## α-GeTe, Zn at the Ge position
HSE06 hybrid DFT results
Zn–Te nearest-neighbour bond length for charge 0: 2.65 Å
off-centre displacement of the Zn atom at charge 0: 0.50 Å